Calculated properties

compound	space group	case	functional	remark	result
W2MoS5Te	P3m1	neutral S vacancy (site 3 of 5), 36-atom cell	rVV10	-	theoretical E_gap (HOMO-LUMO) 0.000 eV
Ba3HfFe2O9	P-3m1	-	optPBE-vdW	doubtful: the moment doesn't fit the electron count, so bands are partly filled on this k-mesh	theoretical E_gap (HOMO-LUMO) 0.000 eV
tetragonal AgInS2	-	indium-site titanium, substituted fraction x = 1/10	r2SCAN50	-	theoretical E_gap (HOMO-LUMO) 4.315 eV; net spin magnetization integrated over the cell 1 μ_B; highest spin moment of any atom 0.899 μ_B
corundum-type Ga2O3	-	gallium-site vanadium, substituted fraction x = 1/16	DD-r2SCANH	-	theoretical E_gap (HOMO-LUMO) 4.460 eV; net spin magnetization integrated over the cell 2 μ_B; highest spin moment of any atom 1.863 μ_B
Ga5AlN5As	P3m1	Zn substituting for Ga (site 1 of 5), 1 in 20	r2SCAN	-	theoretical E_gap (HOMO-LUMO) 0.000 eV
ordered In0.5Al0.5As0.75Sb0.25	P3m1	-	LDA	-	theoretical E_gap (HOMO-LUMO) 0.000 eV
MgZrNi2Bi2	Fdd2	-	MS-B86bl	-	theoretical E_gap (HOMO-LUMO) 0.196 eV
stannite Cu2HgSiTe4	-	mercury-site tungsten, substituted fraction x = 1/4	PBEsol0	doubtful: the moment doesn't fit the electron count, so bands are partly filled on this k-mesh	theoretical E_gap (HOMO-LUMO) 0.000 eV; net spin magnetization integrated over the cell 2.25 μ_B; highest spin moment of any atom 1.562 μ_B